Simulation summary

Within LAK on r2SCAN geometries, 3C-SiC (F-43m) with Se on 6.25% of the C sites (3.0×10²¹ cm⁻³) (periodic array of neutral dopants, at the undoped r2SCAN lattice, no spin-orbit coupling) (remark: not checked against measurements) is found to have a valence-band shift ΔE_v relative to the undoped crystal, aligned at the host cores of -0.134 eV, a Bloch spectral weight of the VB edge of 97 %, a proportion of the VBM wavefunction residing on Se of 7.9 %, a shift of the conduction band minimum on doping, referenced to the host atomic cores of -0.448 eV, a conduction-band-edge spectral weight after doping of 98 % and a Se share of the CB edge of 4.5 %.
Br incorporated on the O sublattice in B-ditantalum pentoxide (on the 4e site with 2 Ta neighbours at a mean 1.91 Å) was studied in DD-RSH-CAM, where its nearest-neighbour Br–O distance, charge state +7 equals 1.68 Å and its off-center displacement of Br (charge state +7) equals 2.25 Å.